Computed values

Q: What does r2SCAN0 give for Sn at the Ge position in Ag2MgGeS4 (No. 31) (1/4 substitution)?
A: The calculated maximum gap around the Fermi energy is 3.150 eV and the calculated gap between the highest occupied and lowest unoccupied levels is 3.150 eV.

Task: estimate the hybrid DFT (HSE06) result for a neutral Tl-on-Rb antisite in RbTl3I4 (Cmmm) (32-atom cell).
Answer: calculated maximum gap around the Fermi energy 2.789 eV and calculated gap between the highest occupied and lowest unoccupied levels 2.789 eV